perovskite BaTiO3 with 5 Ti replaced by Hf in a supercell of 8 formula units, one quasi-random cell, stress-free, space group Amm2, pseudocubic axes a ≤ b ≤ c, single domain at 0 K and fixed strain
functional: r²SCAN+rVV10 with PBEsol's Born charges and ε∞
remark: this method missed its lab check; the cell is polar, so this may be a frozen ferroelectric's response
mean static permittivity: 49.6
static permittivity along a: 59.7
static permittivity along b: 44.6
static permittivity along c: 44.6

rutile-structured TiO2 with 2 dysprosium substituted for titanium and 1 missing oxygen atom per 12 formula units, lowest-energy ordering found, stress-free lattice, symmetry P1, ideal rutile axes chosen so that a ≤ b, single domain, mechanically clamped response at 0 K
functional: LDA
remark: the same calculation in r2SCAN+rVV10 missed its lab check; the rutile cell is partly reconstructed; the rutile cell can't hold a distortion that may lower it; a very soft mode makes the permittivity uncertain along one axis; functionals disagree over twofold along one direction; the cell is polar, so this may be a frozen ferroelectric's response; undoped rutile TiO2 comes out much too soft
mean static permittivity: 73.1
static permittivity along a: 34.3
static permittivity along b: 32.6
static permittivity along c: 153

polar orthorhombic (Pca21) ZrO2 with uncompensated vacancies on 3.12% of the O sites, (001) film at 0% biaxial strain, Zr32O62 cell
functional: PBEsol
remark: not checked against measurements
mean static permittivity (at fixed strain): 26.2
static permittivity normal to the film (at fixed strain): 27.1
mean optical permittivity: 6.09
static permittivity along the long axis a (at fixed strain): 23.1
static permittivity along b (at fixed strain): 28.5
static permittivity along the polar axis c (at fixed strain): 27.1

polar orthorhombic (Pca21) Hf0.5Zr0.5O2 with Ca on 6.25% of the cation sites and compensating vacancies on 3.12% of the O sites, (111) film at +2% biaxial strain, one quasi-random Hf15Zr15Ca2O62 cell
functional: PBEsol
remark: not checked against measurements
mean static permittivity (at fixed strain): 27.9
static permittivity normal to the film (at fixed strain): 28.3
mean optical permittivity: 5.17
static permittivity along the long axis a (at fixed strain): 23.4
static permittivity along b (at fixed strain): 28.8
static permittivity along the polar axis c (at fixed strain): 31.4